{"compound": "lead yttrium cobalt oxide PbY₂CoO₆", "space_group": "P2₁/c, no. 14", "method": "r2SCAN+U", "average Pb Bader charge [e]": 2.06, "average Y Bader charge [e]": 2.24, "average Co Bader charge [e]": 1.40, "average O Bader charge [e]": -1.32}
{"compound": "Y8AgGe3Te4", "space_group": "R-3m", "method": "r2SCAN+rVV10", "average Y Bader charge [e]": 1.71, "average Ag Bader charge [e]": -1.53, "average Ge Bader charge [e]": -2.13, "average Te Bader charge [e]": -1.44}
{"compound": "intermetallic Ag₄Au₃Zn₄", "space_group": "Imm2, no. 44", "method": "DFT-r2SCAN", "average Ag Bader charge [e]": 0.00, "average Au Bader charge [e]": -0.52, "average Zn Bader charge [e]": 0.39}
{"compound": "intermetallic Ca₃Rh₃Zn", "space_group": "Cmcm, no. 63", "method": "DFT-r2SCAN", "average Ca Bader charge [e]": 1.32, "average Rh Bader charge [e]": -1.29, "average Zn Bader charge [e]": -0.07}
{"compound": "intermetallic NbW₃Mo₈", "space_group": "Cmmm, no. 65", "method": "DFT-r2SCAN", "average Nb Bader charge [e]": 0.68, "average W Bader charge [e]": -0.10, "average Mo Bader charge [e]": -0.05}
{"compound": "Ta4Mo3Rh", "space_group": "Pmmm", "method": "DFT-r2SCAN", "average Ta Bader charge [e]": 0.77, "average Mo Bader charge [e]": -0.56, "average Rh Bader charge [e]": -1.37}
{"compound": "barium titanium arsenide Ba₂TiAs₃", "space_group": "Cmcm, no. 63", "method": "r2SCAN+rVV10", "average Ba Bader charge [e]": 1.31, "average Ti Bader charge [e]": 1.46, "average As Bader charge [e]": -1.36}
{"compound": "CuInS₂ (copper indium sulfide)", "space_group": "R3m, no. 160", "method": "DFT-r2SCAN", "average Cu Bader charge [e]": 0.52, "average In Bader charge [e]": 1.36, "average S Bader charge [e]": -0.94}
{"compound": "CoSbTe", "space_group": "P2/m, no. 10", "method": "DFT-r2SCAN", "average Co Bader charge [e]": -0.05, "average Sb Bader charge [e]": 0.12, "average Te Bader charge [e]": -0.07}
{"compound": "nickel palladium silicide Ni₃PdSi₄", "space_group": "P2₁/m, no. 11", "method": "DFT-r2SCAN", "average Ni Bader charge [e]": -0.45, "average Pd Bader charge [e]": -0.78, "average Si Bader charge [e]": 0.53}
{"compound": "intermetallic Ti₂TaPt₃", "space_group": "Imma, no. 74", "method": "DFT-r2SCAN", "average Ti Bader charge [e]": 1.41, "average Ta Bader charge [e]": 1.13, "average Pt Bader charge [e]": -1.31}
{"compound": "intermetallic Y₂Ga", "space_group": "Pnma, no. 62", "method": "DFT-r2SCAN", "average Y Bader charge [e]": 1.28, "average Ga Bader charge [e]": -2.56}